First-principles data

* adsorbed MoOI4 on silicon-terminated MoSi2(10-11) (hexagonal polymorph): detailed balance with unit sticking on r2SCAN+rVV10//rev-vdW-DF2 (remark: the same calculation in rev-vdW-DF2 missed its lab check on binding energies) log10 of the desorption rate constant in s⁻¹ at 200 °C -27.1, log10 of the desorption rate constant in s⁻¹ at 300 °C -19.1, log10 of the desorption rate constant in s⁻¹ at 400 °C -13.5
* pristine RuAl(110), O atom (bonded to Al and 2 Ru of the surface) of reacted RuO4 (split into O2Ru (on Al and Ru) and 2 × O (on Al and Ru)), coverage 1.00 per nm²: r2SCAN ΔSCF on r2SCAN+rVV10 geometries (remark: its lab check passed, but had no case like this; other products may be lower) binding energy of the O 1s photoemission line (zero at the Fermi level, calibrated using one measured line) 529.81 eV
* gaseous SnHMe, name: hydrido(methyl)tin: ωB97X-D3(BJ) Sn partial atomic charge (Hirshfeld) 0.31 e, Hirshfeld partial charge on the terminal hydrogen bound to the central tin -0.14 e, methyl ligand charge (Hirshfeld) -0.17 e
* the gas-phase dissociative ionization e⁻ + BHBr → BBr + H⁺ + 2 e⁻: ωB97M-V//ωB97X-D3(BJ) (remark: not checked against measurements) thermochemical threshold at 0 K 16.14 eV
* one Na atom on substrate-free monolayer 1H-WSe2 with a W-centred vacancy including three of its first-shell Se atoms (cut from the top face), where it lands from below: r2SCAN+rVV10 Bader charge of Na 0.87 e, μ_Na (Hirshfeld) 0.00 μ_B, total spin moment of the cell 1 μ_B, shortest Na–Se distance d_min 3.01 angstrom, shortest Na–W distance d_min 3.28 angstrom
* GaN (wurtzite), Sc content 50% of cation sites, (0001) film at +2% biaxial strain, one quasi-random Ga24Sc24N48 cell: r2SCAN+rVV10 (remark: not checked against measurements) a lattice parameter 3.451 angstrom, lattice constant c 4.908 angstrom
* complex of N_Te and an adjacent in-plane V_Te in a free-standing 2H-phase MoTe2 monolayer: rev-vdW-DF2 (remark: not checked against measurements) neutral-state formation energy with gaseous N2 and solid tellurium as the reference phases 2.99 eV
* non-crystalline In2O3, 12 O atoms (those within 4 Å of the defect) at an O vacancy holding one H (charge +1; as H on metal; the missing O was bonded to 3 In; nearest metals In at 2.2 Å, In at 2.2 Å, In at 2.3 Å, In at 3.8 Å and In at 3.8 Å): r2SCAN (remark: not checked against measurements; a learned potential made the glass; without the cell's charged background, about 0.2 eV higher per unit of positive charge) mean O 1s ΔBE (initial state, same atoms, defective minus defect-free) 0.14 eV
* gaseous MoO2F2, name: difluorodioxomolybdenum: binary-encounter-Bethe (BEB) theory on Hartree-Fock orbitals with an ωB97M-V threshold (remark: not checked against measurements; Hartree-Fock's electronic state may differ from DFT's) total electron ionization cross section at 200 eV 6.90 Å², total electron ionization cross section at 500 eV 4.56 Å², total electron ionization cross section at 1000 eV 2.90 Å²
* gaseous CoI2, name: cobalt diiodide: B2GP-PLYP-D3(BJ)//ωB97X-D3(BJ) (remark: not checked against measurements; a ground state's spin is unsure) first adiabatic ionization energy 9.00 eV
* non-crystalline In–Ga–Zn oxide with [In]:[Ga]:[Zn] = 1:1:2, O atom (bonded to 2 In and 2 Zn; 2.55 Å from the defect) at an O vacancy holding one H (charge -1; as H on metal; the missing O was bonded to 3 In and 1 Zn; nearest metals Zn at 1.9 Å, In at 2.2 Å, In at 2.6 Å, In at 3.1 Å and Zn at 3.7 Å): r2SCAN (remark: such values missed their lab check; a learned potential made the glass; metals trap two of the electrons, and in HSE06 such forms are almost never as stable as charge +1; includes a lasting rearrangement of the glass) ¹⁷O quadrupolar coupling constant C_Q 1.74 MHz, quadrupolar asymmetry 0.60
* diamond cubic Si (Fd-3m), C_{Si}-H_{i} associate, charge 0, C3v symmetry, local vibrational mode: the 4th highest of 4: r2SCAN mode kinetic energy fraction on the defect C 0.48, largest single-atom fractional contribution to the mode kinetic energy among the 3 Si neighbors 1.97 Å away from the C of the defect 0.11, fraction of the mode's kinetic energy on a Si atom 1.97 Å from the defect's C atom (2nd largest fraction among 3 such atoms) 0.11, squared amplitude of the normalised mass-weighted eigenvector on a Si atom 1.97 Å from the defect C, 3rd largest of 3 such values 0.11, mode kinetic energy fraction on the defect H 0.04, angle between ⟨111⟩ and the displacement of the defect C atom 1 °
* gas-phase reaction WOCl4(PH3) → WOCl4 + PH3: ωB97M(2)//PBE0-D3(BJ) (remark: this method missed its lab check) DH_298 (bond dissociation enthalpy) 46.8 kJ mol⁻¹
* SiH3Cl(ads) → SiH2Cl(ads) + H(ads) on C54-TiSi2(131) (Si/Ti termination, a < b < c): rev-vdW-DF2 (remark: not checked against measurements) reaction energy relative to isolated adsorbed species, without coadsorbate interactions -0.27 eV
* reaction of MoF5 with SiH4 to form Mo(SiH3)F4 and HF in the gas phase: r2SCAN-D4//ωB97X-D3(BJ) (remark: not checked against measurements) enthalpy of activation at 298 K (doublet pathway, from separated reactants) 119.0 kJ mol⁻¹
* InGaZnO4 (P2/m), Au_{Ga}, Ga and Zn ordered in rows, charge +1, spin 1/2, about Cs symmetry, nucleus: O with 1 Ga at 1.85 Å, 1 Au at 1.99 Å and 1 Zn at 2.04 Å, 3.42 Å from the atom with the most spin, mean of 2 alike: r2SCAN on HSE06 geometries (remark: the sign means little, as η is near 1) ¹⁷O quadrupole coupling constant -7.17 MHz
* reaction Co(tmeda)Cl* → Co(tmeda)* + Cl* on Al/Co-terminated CoAl(110), tmeda: tetramethylethylenediamine: RPBE//rev-vdW-DF2 (remark: this method puts whole depositions too far uphill; may include the slab's own magnetism) reaction energy relative to isolated adsorbed species, without coadsorbate interactions -0.79 eV
* short-circuited Pt(111)/wurtzite AlN(0001)/Pt(111) capacitor, 16 cation planes thick, fcc Pt strained to fit the film, abrupt single-domain model, at the interface that the polarization points away from: r2SCAN+rVV10 (remark: not checked against measurements; an electrode reconstructed) out-of-plane separation Δz between the film's outermost cations and the electrode's terminating plane 2.64 angstrom, rumpling of the electrode's first atomic plane 0.34 angstrom, total Bader charge in the interface-side half of the electrode slab 1.26 e/nm², average atoms-in-molecules (AIM) charge q(N) of the film's outermost nitrogen -1.94 e, z(outermost N) − z(outermost cations) in the film (z pointing outward) 0.53 angstrom
* Rh-on-Rh(111) thermal ALD with the Rh(C2H4)2(acac) half-cycle followed by the O3 half-cycle, doses: 10 Pa for 2 s then 100 Pa for 10 s, with 5 s purges, acac: acetylacetonate: a mean-field microkinetic model on rev-vdW-DF2 (worse than guessing on published processes) (remark: this model missed its lab check; depends on steps whose barriers are unknown; the model has no sink for the precursor's carbon, so any that stays limits growth; self-limited growth) net Rh GPC at 200 °C 2.2 atoms/nm², net Rh GPC at 300 °C 2.7 atoms/nm², net Rh GPC at 400 °C 3.5 atoms/nm²
* 2×2 Ga adatom structure of clean GaN(000-1), reaction Al(CH3)3(g) → Al(CH3)2* + CH3* (dissociative adsorption; Al(CH3)2 goes to the N rest atom and CH3 to the Ga adatom) at an adatom and the nearest rest atom (bare Ga and bare N), 1.05 nm² cell: rev-vdW-DF2//r2SCAN+rVV10 (remark: not checked against measurements) adsorption energy of the reactant before it reacts (negative values mean binding) -2.37 eV, E_rxn (product vs. separated reactants) -3.47 eV
* gaseous BEt2, name: diethylboron: ωB97X-D3(BJ) B partial atomic charge (Hirshfeld) 0.11 e, q_Hirshfeld per Et ligand -0.05 e, net Hirshfeld spin population at the B site 0.73, Hirshfeld spin population on each ethyl ligand 0.13
* B2 PdIn, (001) top surface, current in that plane and perpendicular to [100], single crystal with fully diffuse surfaces: r2SCAN + a Boltzmann size-effect model (remark: not checked against measurements; its bulk resistivity comes from a calculation that missed its lab check) 295 K resistivity of a square nanowire, 5 nm × 5 nm cross-section 29.5 uOhm cm, 295 K resistivity of a square nanowire, 10 nm × 10 nm cross-section 20.1 uOhm cm, 295 K resistivity of a square nanowire, 20 nm × 20 nm cross-section 15.2 uOhm cm
* gas-phase abstraction reaction of WCl6 with CH3 to give WCl5 and CH3Cl: ωB97M-V//ωB97X-D3(BJ) (remark: this method missed its lab check on transition metals' reaction enthalpies; strong spin-orbit coupling is left out) enthalpy of reaction at 298 K -163.9 kJ mol⁻¹, ΔG_rxn (100 °C, 1 bar) -175.0 kJ mol⁻¹, ΔG_rxn (200 °C, 1 bar) -177.3 kJ mol⁻¹, ΔG_rxn (300 °C, 1 bar) -179.3 kJ mol⁻¹, ΔG_rxn (400 °C, 1 bar) -181.1 kJ mol⁻¹
* α-Al2O3 (R-3c), P_{O}, in its lowest form at each charge: r2SCAN (remark: the supercell may bias an open shell's anisotropy; not checked against measurements) minimum principal component of the elastic dipole tensor for q = 0 (positive = expansive) 15.3 eV, median of the three elastic dipole tensor eigenvalues for the defect with charge 0 (positive when the crystal tends to expand) 27.9 eV, maximum eigenvalue of the elastic dipole tensor P_ij for q = 0 (positive = expansive) 36.9 eV
* gaseous WOS2, name: oxodisulfidotungsten: binary-encounter-Bethe (BEB) theory on Hartree-Fock orbitals with an ωB97M-V threshold (remark: not checked against measurements; Hartree-Fock's electronic state may differ from DFT's) electron-impact ionisation rate coefficient for Maxwellian electrons at kT = 2 eV 4.4e-16 m³/s, electron-impact ionisation rate coefficient for Maxwellian electrons at kT = 3 eV 3.4e-15 m³/s, electron-impact ionisation rate coefficient for Maxwellian electrons at kT = 5 eV 2.1e-14 m³/s, electron-impact ionisation rate coefficient for Maxwellian electrons at kT = 10 eV 9.9e-14 m³/s
* the gas-phase dissociative ionization e⁻ + GeF(OH)2 → Ge(OH)2 + F⁺ + 2 e⁻: CCSD(T)//ωB97X-D3(BJ) (remark: not checked against measurements) thermochemical threshold at 0 K 20.42 eV
* reaction CNH2* → NH2* + C* on Si-terminated ZrSi2(021) (axes c < a < b): RPBE//rev-vdW-DF2 (remark: not checked against measurements) reaction energy relative to isolated adsorbed species, without coadsorbate interactions -1.64 eV
* Cr + Sr system (two neutral atoms in free space), lowest electronic state found, spin-unrestricted: scalar-relativistic r2SCAN ⟨S²⟩(R = 2 Å) 6.41, ⟨S²⟩(R = 2.2 Å) 6.71, ⟨S²⟩(R = 2.4 Å) 12.06, ⟨S²⟩(R = 2.6 Å) 12.04, ⟨S²⟩(R = 2.8 Å) 12.04
* gas-phase dissociation Ti(OMe) → Ti + OCH3: ωB97M-V//ωB97X-D3(BJ) (remark: not checked against measurements; a ground state's spin is unsure) bond dissociation energy (BDE) at 0 K 3.80 eV
* dissociation of adsorbed TiBr4 into TiBr3* and Br* on Al-terminated Al3Ti(110): r2SCAN+rVV10//rev-vdW-DF2 (remark: the same calculation in rev-vdW-DF2 missed its lab check; may include the slab's own magnetism; no saddle was found on the path) energy of the highest point on the proposed path relative to the gas-phase reactant -2.23 eV
* gas-phase dissociative electron attachment e⁻ + AcOMe → CH3OC(O)CH2 + H⁻, parent molecule: methyl acetate: ωB97M-V//ωB97X-D3(BJ) (remark: not checked against measurements) thermochemical threshold at 0 K 3.42 eV
* non-crystalline In–Ga–Zn oxide with [In]:[Ga]:[Zn] = 2:1:3, O atom (neighbours Ga at 1.80 Å (which has 3 O), Zn at 1.97 Å (4 O), In at 2.12 Å (6 O); 2.76 Å from the defect) at an O vacancy holding one H (charge 0; as H on metal; the missing O was bonded to 2 In, 1 Ga and 1 Zn; nearest metals Zn at 2.1 Å, In at 2.2 Å, In at 2.2 Å, Ga at 2.2 Å and Zn at 3.4 Å): HSE06 on r2SCAN geometries (remark: a learned potential made the glass; this form is never the stable one in HSE06) site-projected s spin magnetisation (PAW sphere) 0.002 electrons, on-site p spin magnetisation within the PAW radius 0.041 electrons